Calculated properties

orthorhombic NbCo2B in Cmcm, no. 63 by r²SCAN => density 8.43 g/cm³, energy above competing phases 45 meV/atom, cohesive energy 5.90 eV/atom, states at Fermi level 0.36 per eV per atom